{"formula": "the reaction Ru(cyclo[C(CHCH3)CHCHCHCH])* → Ru* + cyclo[C(CHCH3)CHCHCHCH]* on Ru(10-11)", "xc": "harmonic transition-state theory on RPBE//rev-vdW-DF2", "log10 of the forward rate constant in s⁻¹ (200 °C)": 7.8, "log10 of the forward rate constant in s⁻¹ (300 °C)": 8.7, "log10 of the forward rate constant in s⁻¹ (400 °C)": 9.3, "log10 of the backward rate constant in s⁻¹ (300 °C, per site at unit coverages)": 8.1}
{"formula": "reaction MoO(Cp)* → MoO* + (Cp)* on Mo(321)", "xc": "harmonic transition-state theory on optB88-vdW//rev-vdW-DF2", "remark": "the same calculation in rev-vdW-DF2 missed its lab check on barriers", "log10 of the forward rate constant in s⁻¹ (200 °C)": 8.3, "log10 of the forward rate constant in s⁻¹ (300 °C)": 9.1, "log10 of the forward rate constant in s⁻¹ (400 °C)": 9.7, "log10 of the backward rate constant in s⁻¹ (300 °C, per site at unit coverages)": 5.4}
{"formula": "surface reaction CH2C(CH2)O_ads → CH2C(CH)O_ads + H_ads on single-crystal Ir(111)", "xc": "harmonic transition-state theory on optB88-vdW//rev-vdW-DF2", "remark": "the same calculation in rev-vdW-DF2 missed its lab check on barriers", "log10 of the forward rate constant in s⁻¹ (200 °C)": 3.0, "log10 of the forward rate constant in s⁻¹ (300 °C)": 4.9, "log10 of the forward rate constant in s⁻¹ (400 °C)": 6.3, "log10 of the backward rate constant in s⁻¹ (300 °C, per site at unit coverages)": 7.9}
{"formula": "surface step SiHOC(CH3)(CHC(CH3)(O))* → SiOC(CH3)(CHC(CH3)(O))* + H* on the Rh(111) surface", "xc": "harmonic transition-state theory on rev-vdW-DF2", "remark": "this method missed its lab check on barriers", "log10 of the forward rate constant in s⁻¹ (200 °C)": 11.4, "log10 of the forward rate constant in s⁻¹ (300 °C)": 11.7, "log10 of the forward rate constant in s⁻¹ (400 °C)": 12.0, "log10 of the backward rate constant in s⁻¹ (300 °C, per site at unit coverages)": 10.3}